Computed values

Within transition-state theory on rev-vdW-DF2//r2SCAN+rVV10 (no better than guessing on published processes), the initial uptake of HfCl4 with no inhibitor on bare Cu(111) versus dried amorphous SiO2, with strained, exposed Si and 1.4 free OH per nm² (precursor at 10 Pa) (remark: this method missed its lab check on sticking probabilities; first steps on ideal surfaces, not a film's selectivity; one patch of a glass that a learned potential made; the limits are for a further step that takes 1 s or no time; the slab has a lower form; this approach missed its lab check on selectivity; uptake on dried SiO2 may be too high) is found to have a lower limit of log10 of the uptake rate on Cu(111) over that on dried SiO2 (150 °C) of -8.8, a lower limit of log10 of the uptake rate on Cu(111) over that on dried SiO2 (250 °C) of -10.1, a lower limit of log10 of the uptake rate on Cu(111) over that on dried SiO2 (350 °C) of -10.7, a upper limit of log10 of the uptake rate on Cu(111) over that on dried SiO2 (150 °C) of 0.0, a upper limit of log10 of the uptake rate on Cu(111) over that on dried SiO2 (250 °C) of 0.1 and a upper limit of log10 of the uptake rate on Cu(111) over that on dried SiO2 (350 °C) of 0.3.